Computed values

With GGA-PBE, we obtain for Mg5ZnO6 (P2/m) (+2.25% shear strain between [001] and [100]) an average nearest-neighbor distance of 2.116 Å, a minimum first-shell coordination distance d_min of Mg of 2.104 Å and a largest Mg–ligand distance in the first coordination shell of 2.161 Å. Calculations on Sr2TiGeO6 (Fm-3m) with MACE-MPA-0 (machine-learned potential) yield a V/N of 11.8 Å^3/atom.